First-principles data

r2SCAN predicts that LaTe2 (Pmmn) (on the lattice of LaSe2) has a density of states within about 0.4 eV of the Fermi level of 0.174 states/eV per atom. HISS predicts that B6 Cr3 Mo2 W1 (C2) has a density of states within about 0.4 eV of the Fermi level of 0.330 states/eV per atom. HSE06 gives Ag1 Cu2 Li2 (I4/mmm) a density of states within about 0.4 eV of the Fermi level of 0.239 states/eV per atom and a highest zone-centre vibration of the computed cell of 388.1 cm⁻¹. rev-vdW-DF2 gives Ca1 Cu1 Sn1 Zn2 (Fmm2) a density of states within about 0.4 eV of the Fermi level of 0.459 states/eV per atom. LDA gives BaSr2ZrAl2O9 (P-3m1) (+1% biaxial strain in the (0001) plane) a density of states within about 0.4 eV of the Fermi level of 0.635 states/eV per atom. PBEsol gives Fe5 S4 (I4/m) a density of states within about 0.4 eV of the Fermi level of 0.885 states/eV per atom, a spin polarisation near the Fermi level of 7.56 %, a shear modulus (Hill average) of 75.01 GPa, a Young's modulus (Hill average) of 194.3 GPa, an elastic constant C11 of 218.1 GPa and an elastic constant C12 of 133.7 GPa. WC predicts that Sn2CrMoS8 (P3m1) (remark: not the ground state) has a density of states within about 0.4 eV of the Fermi level of 0.238 states/eV per atom, a spin polarisation near the Fermi level of 37.11 % and a largest spin moment on one atom of 2.214 μB. PBEsol predicts that Ir3 Nb2 Pt3 (Fmmm) has a density of states within about 0.4 eV of the Fermi level of 0.594 states/eV per atom, a shear modulus (Hill average) of 161.2 GPa, a Young's modulus (Hill average) of 412.9 GPa, a highest zone-centre vibration of the computed cell of 196.9 cm⁻¹, an energy of mixing from NbIr3 and NbPt3 in the Pm-3m structure of -4.989 meV/atom and a Poisson's ratio (Hill average) of 0.280.